isolated Nb adatom at the A-type step (square microfacet) of Re(0001) / PBEsol (remark: the same calculation in r2SCAN+rVV10 missed its lab check on barriers) / energy barrier for adatom hops across the upper terrace 0.329 eV / step-edge diffusion barrier (hopping along the step's foot) 0.519 eV / activation energy for hopping down over the step edge, starting at the upper edge 0.911 eV / Schwoebel barrier for hopping over the step edge (descent saddle less terrace saddle) 0.847 eV / Eex for descent of the step (from the upper edge) 0.601 eV / ES barrier for descent by exchange, E_saddle(step) − E_saddle(terrace) 0.536 eV